Co_Si in 3C-CSi (net spin 1 μB at charge 0 and 2 μB at charge -1, in a metastable form at charge -1) was studied in DD-r2SCAN (remark: such values missed their lab check), where its FWHM at 0 K of the luminescence from electron capture by a centre of charge 0 equals 0.39 eV and its FWHM at 0 K of the luminescence from hole capture by a centre of charge -1 equals 0.34 eV.

Within DD-r2SCAN, W_i in monoclinic HfO2 (net spin 0 μB at charge +4 and 1 μB at charge +3) (remark: the spin is unsure; a lower electronic state was found; an unsure charge correction; such values missed their lab check) is found to have a FWHM at 0 K of the luminescence from electron capture by a centre of charge +4 of 0.51 eV.

Within DFT-r2SCAN, Zn on Al's site next to a vacancy of Al in wurtzite AlN in P63mc (net spin 2 μB at charge -2 and 1 μB at charge -3, in a metastable form at charge -3) (remark: the pair isn't bound at some charges; such values missed their lab check) is found to have a FWHM at 0 K of the luminescence from electron capture by a centre of charge -2 of 0.51 eV and a FWHM at 0 K of the luminescence from hole capture by a centre of charge -3 of 0.43 eV.

Zn on Si's site next to interstitial Cr in diamond cubic Si in Fd-3m (net spin 4 μB at charge 0 and 5 μB at charge -1) was studied in DD-r2SCAN (remark: such values missed their lab check), where its FWHM at 0 K of the luminescence from electron capture by a centre of charge 0 equals 0.09 eV and its FWHM at 0 K of the luminescence from hole capture by a centre of charge -1 equals 0.10 eV.